Simulation summary

Calculations on an ordered monolayer of the phosphonic acid C8H19O3P (R-PO(OH)2 → RPO3H* + ½ H2, R = octyl) on clean Ru(0001) single-crystal surface (4.54 molecules per nm², 2 per cell) with rev-vdW-DF2 (remark: this kind of calculation missed its lab check) yield a z_max(molecules) − z_max(uncoated surface), excluding H atoms of 11.1 Å. Calculations on the reaction HCl* → Cl* + H* on Mo(110) precovered with 5.3 C per nm² (1.12 nm² cell) with rev-vdW-DF2 (remark: this method missed its lab check on clean surfaces' barriers; the layer has a lower arrangement that the search missed; any barrier to entering the layer is left out; the saddle is mainly another motion than the bond's breaking) yield a TS energy vs. gas-phase reactant of -0.33 eV. Calculations on TiO2 (rutile phase, 8-f.u. supercell, 1 Ti replaced with Ge) (stress-free, space group C2/m) with r2SCAN+rVV10 (remark: not checked against measurements) yield an ECoN(Ge) of 6, a largest Ge displacement magnitude u_max from ideal positions of 0.00 Å and a largest O displacement magnitude u_max from ideal positions of 0.06 Å. Calculations on gaseous RhCl(CO)3 (name: tricarbonylchlororhodium) with ωB97X-D3(BJ) yield a maximum C–Rh–Cl valence angle of 180 deg. With r2SCAN, we obtain for Al diffusion via vacancies in CW2 (P-31m, #162) (on W's site, paired with a vacancy of W) a Bader charge on Al at the saddle point of 2.23 e, an Al magnetic moment at the saddle point of 0.0 Bohr magnetons, a relaxation volume ΔV_rel at the transition state of -5.4 Å3, a closest Al-C contact in the saddle-point configuration of 2.05 Å and a closest Al-W contact in the saddle-point configuration of 2.63 Å. Calculations on the N PKA in AlN (P63mc, #186) (wurtzite structure, bonded to 4 Al, 192-atom cell at 0 K, kicked along [-1 0.57 0.43 0.55], 33° from pointing at a bonded neighbour, on a line that passes 1.0 Å from the Al atom 1.6 Å ahead, one trajectory after a recoil of 20.6 eV) with r2SCAN molecular dynamics yield a potential energy increase ΔU with respect to the ideal lattice after 2.71 fs of 2.60 eV, a potential energy increase ΔU with respect to the ideal lattice after 3.42 fs of 4.19 eV, a potential energy increase ΔU with respect to the ideal lattice after 5.84 fs of 9.24 eV, a potential energy increase ΔU with respect to the ideal lattice after 7.79 fs of 9.01 eV, a potential energy increase ΔU with respect to the ideal lattice after 12.09 fs of 9.96 eV and a potential energy increase ΔU with respect to the ideal lattice after 17.88 fs of 13.60 eV. With PW6B95-D3(BJ)//ωB97X-D3(BJ), we obtain for gaseous Rh(C2H4)Cp a ΔEST (triplet minus singlet) of 28.3 kJ/mol. Calculations on Si at the Σ3 (112)[1-10] symmetric tilt grain boundary in fcc Cu (one solute atom per 0.63 nm²) with PBEsol (remark: only its sign in r2SCAN was checked against measurements) yield a Rice-Wang change in work of separation per solute atom, solute left in its as-cleaved position (negative if embrittling) of -0.22 eV. Calculations on the elementary step SiCl2* → SiCl* + Cl* on CO-covered Rh(111) with 7.9 preadsorbed CO per nm² (1.01 nm² cell) with harmonic transition-state theory on RPBE//rev-vdW-DF2 (remark: any barrier to entering the layer is left out) yield a log10(sr) at 300 °C, with sr the reactive sticking coefficient without blocking by the layer of 0.0. With HSE06, we obtain for Si on Ga's site next to a vacancy of In in InGaZnO4 (P2/m) (Ga and Zn ordered in rows, charge -1, spin 1/2, on the In site with 6 O at a mean 2.19 Å, about C1 symmetry, nucleus: Zn with 5 O at 1.96 to 2.18 Å, 2.02 Å from the atom with the most spin) (remark: the isotropic part lacks core polarization) a zinc-67 hyperfine interaction along the principal axis of weakest coupling of -15.8 MHz, a ⁶⁷Zn principal hyperfine coupling constant (intermediate in magnitude) of -21.6 MHz and a principal component of A(⁶⁷Zn) with the largest absolute value of -22.1 MHz. Calculations on aqueous Si–O bond cleavage by H2O, assisted by HF, in the low-k organosilicate model cluster Si(CH3)3-OSiH3 (3 further explicit waters, etchant at 1 mol/L, direct path with no adduct) with PBE0-D3(BJ)/SMD//B3LYP-D4 (remark: this method missed its lab check) yield a Gibbs free energy barrier at 25 °C (largest rise from the reactants or any preceding minimum) of 111.7 kJ/mol and a log10 k (Eyring, per bond, k in s⁻¹, 25 °C, 1 M etchant) of -6.8. Calculations on Ir (Fm-3m, #225) (under a constant hydrostatic tension of 2 GPa, in tension along [111], other stresses relaxed, stress and strain counted from the hydrostatic state) with r2SCAN (remark: past the first instability in r2SCAN) yield a d(Ir–Ir) (most elongated Ir–Ir bond, tensile strain ε = 7.5%) of 2.850 Å, a d(Ir–Ir) (most elongated Ir–Ir bond, tensile strain ε = 10%) of 2.894 Å, a d(Ir–Ir) (most elongated Ir–Ir bond, tensile strain ε = 12.5%) of 2.939 Å, a d(Ir–Ir) (most elongated Ir–Ir bond, tensile strain ε = 15%) of 2.983 Å, a d(Ir–Ir) (most elongated Ir–Ir bond, tensile strain ε = 17.5%) of 3.028 Å and a d(Ir–Ir) (most elongated Ir–Ir bond, tensile strain ε = 20%) of 3.074 Å. With r2SCAN+rVV10, we obtain for a short-circuited Ta(001)/Hf0.5Zr0.5O2(001)/Ta(001) capacitor with the film in the ferroelectric Pca2_1 phase (8 cation planes thick, ordered alloy, bcc Ta strained to fit the film, abrupt single-domain model, polarization counted from cubic fluorite, planes counted from the interface that the polarization points away from) (remark: not checked against measurements) an average Bader charge of the cations in cation plane 1 of 2.41 e, an average Bader charge of the cations in cation plane 2 of 2.67 e, an average Bader charge of the cations in cation plane 3 of 2.67 e, an average Bader charge of the cations in cation plane 4 of 2.67 e, an average Bader charge of the cations in cation plane 5 of 2.67 e and an average Bader charge of the cations in cation plane 6 of 2.67 e. Calculations on the vapor-phase conversion of Rh(CH2CHCH2)3 and Al(CH3)2Cl into Rh(CH2CHCH2)2Cl and Al(CH2CHCH2)(CH3)2 by exchange of ligands with r2SCAN-D4//ωB97X-D3(BJ) (remark: not checked against measurements) yield a reaction enthalpy ΔHr (298 K) of 108.7 kJ/mol. Calculations on the gas-phase dissociation SeH(NHMe)⁺ → SeH + NHMe⁺ (rearranged) with ωB97M-V//ωB97X-D3(BJ) (remark: not checked against measurements) yield a 0 K dissociation energy of 0.09 eV. Calculations on the gas-phase dissociative electron attachment e⁻ + ZnMeBr → ZnBr⁻ + CH3 with CCSD(T)//ωB97X-D3(BJ) (remark: not checked against measurements) yield a thermodynamic energy threshold E_thr at 0 K of 1.00 eV. With ωB97M(2)//PBE0-D3(BJ), we obtain for the gas-phase reaction In(NEt2)3 → InH(NEt2)2 + EtN=CHMe (remark: not checked against measurements) a ΔrH(298 K) of 76.1 kJ/mol. With ωB97M-V/C-PCM//B3LYP-D4, we obtain for the breaking of the Ge-Sn bond in a cluster model of GeSn, GeH2(OH)-SnH3, on reaction with HF in the aqueous phase (3 further explicit waters, etchant at 1 mol/L, associative path) (remark: this method missed its lab check) a G(reactant complex) − G(separated reactants) at 25 °C of 22.4 kJ/mol, a relative Gibbs free energy of TS1 (Ge-F bond forming and 4 H transfers, 25 °C, separated reactants set to zero) of 72.8 kJ/mol, a Gibbs free energy of the first intermediate (adduct) relative to the separated reactants at 25 °C of 6.9 kJ/mol, a free energy of the second transition state (Ge–Sn bond breaking and hydrogen transfer) with respect to the isolated reactants at 25 °C of 113.0 kJ/mol, a ΔG(IM2) relative to isolated reactants (bond cleaved, new group on central atom, T = 25 °C) of 115.1 kJ/mol and a free energy of the H-transfer transition state TS3 relative to the isolated reactants at 25 °C of 119.6 kJ/mol. With PBEsol + Landauer transport, we obtain for the a fault with a vector of about [0.25 -0.5 0.25], which began as the Al-rich antiphase boundary on (1 0 1) with displacement vector 1/2[1 -1 0] in L12 Al3Lu (remark: the same calculation in r2SCAN missed its lab check on pure metals' clean boundaries; it slid to another displacement vector as it relaxed) an area-specific resistance of 0.805 fΩ m², a mean electron reflection probability of 32.6 % and a Landauer G/A of 0.4049 ×10¹⁵ S/m². Calculations on a B–F defect pair (B_Ga–F_N) in wurtzite GaN (charge 0, C3v symmetry, local vibrational mode: the highest of 5) with HSE06 at r2SCAN's lattice yield a harm. freq. of 967 cm^-1. Calculations on a Ga atom (bonded to 4 O; 2.68 Å from the defect) at an O vacancy holding two H (charge 0; as two H on metals; the missing O was bonded to 3 Ga; nearest metals Ga at 1.6 Å, Ga at 1.8 Å, Ga at 2.7 Å, Ga at 2.8 Å and Ga at 3.4 Å) in amorphous Ga2O3 with r2SCAN (remark: not checked against measurements; a learned potential made the glass; with the core hole its sign may differ) yield an initial-state ΔBE(Ga 1s) vs. the Ga mean in the defect-free film of 0.51 eV and an initial-state chemical shift of the Ga 1s XPS binding energy from the same atom's defect-free value of 0.17 eV. Calculations on the reaction RuCp2 → C10H9Ru* + H* (by C-H scission, with the H going to the surface's N; RuCp2 = bis(cyclopentadienyl)ruthenium) at a full inhibitor layer of acetylacetone (enol) (bound by Hacac → C5H7O2* + ½ H2; 3.4 per nm²), less one molecule per cell, on clean TiN(100) (1.78 nm² cell) with r2SCAN+rVV10 yield a reacting H-N distance at the transition state of 1.27 Å, a reacting C-H distance at the transition state of 1.67 Å and a reacting C-Ti distance at the transition state of 2.29 Å. Calculations on Hf0.5Zr0.5O2 in space group Pca2₁ (No. 29) ((111) film at +2% biaxial strain, one quasi-random Hf16Zr16O64 cell, uniform polarization reversal with the polar and spacer layers swapping roles) with LDA (remark: not checked against measurements; another path to the same state is lower) yield a ferroelectric switching energy barrier of 109.2 meV per formula unit. With ωB97M-V//r2SCAN+rVV10, we obtain for tBuOH adsorbed on Si0.5Ge0.5(100)-(2×1), with one H on each dimer atom (coverage 0.82 per nm², reacted: split into C4H9O (on Si) and H (on Ge), 1 O-H bond opened) (remark: not checked against measurements; one random arrangement of the alloy; other products may be lower) an energy change on reactive adsorption of the gas-phase molecule (negative if exothermic) of -1.07 eV. With r2SCAN-D4/SMD//B3LYP-D4, we obtain for Si–Br cleavage of SiH3-Br by F⁻ (in water) (3 further explicit waters, etchant at 1 mol/L, associative path) (remark: this method missed its lab check; rough, as its top isn't a saddle) a Gibbs free energy barrier at 25 °C (largest rise from the reactants or any preceding minimum) of 29.5 kJ/mol and a log10 k (Eyring, per bond, k in s⁻¹, 25 °C, 1 M etchant) of 7.6. With r2SCAN+rVV10, we obtain for a C atom (bonded to 3 H and C; one of 4 alike) of intact adsorbed SiH3(NiPr2) on bare Pnma-NiSi(010) (shortest cell edge along b) (coverage 0.89 per nm²) (remark: the thin slab distorts; the surface is metastable, as it has a lower form) a smallest bond length d(C–H) of 1.09 Å, a longest C-H bond distance of 1.10 Å, an internuclear distance of the carbon-carbon bond of 1.51 Å and a height z (z = 0 at the top heavy atom of the adsorbate-free surface) of 2.4 Å. Calculations on an N dangling bond (backed by two Si) with added H near the interface of SiO2 on Si3N4 (6.6 Å into the amorphous Si3N4 from interface 2) with HISS (remark: one site in one model; shallow levels aren't counted; a lower structure may be missing) yield a stable defect charge at EF − EV = 0, with EV that of a-Si3N4 of 2 e and an equilibrium defect charge in the n-type limit, EF = EC of amorphous Si3N4 of 0.00 e. Calculations on the gas-phase dissociative ionization e⁻ + GaMe2(SiMe3) → GaMe2 + SiMe3⁺ + 2 e⁻ with ωB97M-V//ωB97X-D3(BJ) (remark: not checked against measurements) yield a thermodynamic energy threshold E_thr at 0 K of 9.02 eV. Calculations on the surface step Al(CH3)2Cl2* + CoCl* → Al(CH3)Cl2* + Co(CH3)Cl* on the Al/Co-terminated (110) face of CoAl with harmonic transition-state theory on r2SCAN+rVV10//rev-vdW-DF2 (remark: the same calculation in rev-vdW-DF2 missed its lab check on barriers; the energy of spin polarization is rev-vdW-DF2's; the slab's lower magnetic state isn't used; further bonds break past the saddle) yield a log10 of the reverse reaction rate per site in s⁻¹ at unit coverages and 300 °C of 11.5. Calculations on the model's 2 Hf atoms bonded to five O in the amorphous HfO2 in a stack of a-HfO2/ML-WS2 with PBEsol on HSE06+D3(BJ) geometries (remark: atoms' shifts narrowly missed their lab check; one small model of the interface; the frozen core made Hf's shifts 21% too large in test molecules) yield an avg. initial-state Hf 4f CLS vs. mean BE in the a-HfO2 interior of -0.28 eV, a min ΔEB(Hf 4f, initial state) relative to the amorphous HfO2 interior mean of -0.37 eV and a highest initial-state contribution to the hafnium 4f binding-energy shift relative to the mean line inside the a-HfO2 of -0.18 eV. Calculations on CHF3 on non-crystalline Si3N4 with surface densities of 4.3 NH2 and 4.3 NH per nm² (coverage 0.86 per nm², intact) with rev-vdW-DF2//r2SCAN+rVV10 (remark: not checked against measurements; one small patch, and a learned potential made the glass; the surface is metastable, as it has a lower form) yield an adsorption energy E_ads (negative = exothermic) of -0.50 eV. Calculations on Sc_Ga at the (110) APB in AsGa (F-43m, #216) (after sliding sideways from the ideal structure, charge 0) with HSE06 on r2SCAN geometries (VASP) (remark: not checked against measurements; the reference site may not be converged) yield a ΔE_seg (site adjacent to the fault plane, nearest position, negative = segregation favored) of 0.769 eV and a minimum segregation energy among sites near the fault, negative if attractive of -0.100 eV.